Calculated properties

Task: estimate the RPBE on rescaled rev-vdW-DF2 geometries result for indiffusion of atomic hydrogen at the nickel/silicon-terminated NiSi(010) surface (axis convention b < a < c, the least-bound H of an adlayer with θ(H) = 10.4 nm⁻² (6 per cell), other H atoms remaining on the surface, hop from the preferred adsorption site to the preferred site 0–2.15 Å deep) (remark: not checked against measurements).
Answer: overall barrier (without zero-point energy) 1.05 eV

Q: What does HSE06-D3(BJ)//r2SCAN+rVV10 give for the etch step (*Si)2(*SiH)GeH → the surface without it + GeH2(g) (GeH2 leaving, with its neighbour's H) on Si$_{0.5}$Ge$_{0.5}$(100)-2×1 with one H saturating the dangling bond of each dimer atom (at the Ge that starts bonded to H at 1.54, Si at 2.40, Si at 2.41 and Si at 2.44 Å, whose 2.41 Å bond breaks, whose 2.40 Å bond breaks, whose 2.44 Å bond breaks, 1.22 nm² cell) (remark: r2SCAN+rVV10 missed its lab check on barriers; for the first to leave a perfect terrace; one random arrangement of the alloy; other bonds change too; the products lie above the transition state; the saddle covers only part of the step)?
A: The overall barrier (largest rise from any state to a later one, desorption included) is 5.97 eV.

Task: estimate the RPBE//r2SCAN+rVV10 result for the etch step *OH + *OH → *O + H2O(g) (H2O forming from OH and a neighbouring OH; once the site has reacted with 2 HCl) on bare surface of noncrystalline Al$_2$O$_3$ (reacting O (initial bonds H 0.97, Al 1.85, Al 1.88, Al 2.40 Å, 0.97 Å bond broken), 1.11 nm² cell area) (remark: not checked against measurements; a higher saddle may lie on the way; includes a rearrangement after desorption; one patch of a glass that a learned potential made; the initial surface may have a lower form).
Answer: overall barrier (largest rise from any state to a later one, desorption included) 2.03 eV

Q: What does RPBE//r2SCAN+rVV10 give for the reaction O-H* + TiCl4 → O-TiCl3* + HCl (first ligand exchange) on hydroxylated bixbyite Y$_2$O$_3$(111) with 3.1 bridging OH/nm² (slab model with a 1.94 nm² lateral cell) (remark: r2SCAN+rVV10 missed its lab check on barriers; a lower path may exist; other bonds change too)?
A: The overall barrier (largest rise from any state to a later one, desorption included) is 0.71 eV.

Q: What does RPBE//r2SCAN+rVV10 give for the etch step *PdBr + *Br → PdBr2(g) (the Pd is an adatom, and takes Br from the terrace) on Pd(111) with 1.0×10¹⁴ Br/cm² on its terrace (periodic surface cell, 1.05 nm² in area) (remark: not checked against measurements; a higher saddle may lie on the way; another form of the site takes a further ligand with no barrier; its electronic state is in doubt; the open-shell product is less sure; the saddle may be that of another motion)?
A: The overall barrier (largest rise from any state to a later one, desorption included) is 2.40 eV.

Task: estimate the RPBE on rescaled rev-vdW-DF2 geometries result for H out-diffusion at the Mo(111) surface (H coverage 15.5 nm⁻² (8 per cell), least strongly bound atom, lowest-energy site at depth 2.15–4.3 Å → lowest-energy subsurface site at depth ≤ 2.15 Å, others stay on the surface) (remark: not checked against measurements; the saddle leads to a state with another adatom moved).
Answer: overall barrier (without zero-point energy) 0.24 eV

Q: What does BEEF-vdW on rescaled rev-vdW-DF2 geometries give for F diffusion toward the bulk at the Si-terminated PtSi(011) surface (axis convention b < a < c, the least-bound F of an adlayer with θ(F) = 10.1 nm⁻² (8 per cell), other F atoms remaining on the surface, hop from the preferred adsorption site to the preferred site 0–2.37 Å deep) (remark: not checked against measurements; the layer reconstructs the surface, and other reconstructions may be lower; metastable, as a structure with a displaced host atom lies lower; the saddle leads to a state with a displaced host atom; the saddle leads to a state with another adatom moved)?
A: The overall barrier (without zero-point energy) is 3.04 eV.

Q: What does RPBE on rescaled rev-vdW-DF2 geometries give for C diffusion toward the bulk at the Al-terminated Al$_3$Ta(110) surface (θ_C = 1.4 atoms/nm², lowest surface minimum → lowest subsurface minimum ≤ 2.15 Å deep) (remark: not checked against measurements)?
A: The overall barrier (without zero-point energy) is 1.19 eV.